formula	space group	system	theory	result	experiment
C13H10N4S5	C2	-	RS-DDH	calculated smallest direct gap 1.740 eV	-
Ag3Sn	P6_3/mmc	+1.6% biaxial strain parallel to (10-10), zero out-of-plane strain	DFT (LDA)	calculated band gap 0.00 eV	unstrained Ag3Sn (Pmmn): band gap 0 eV (a metal, no gap)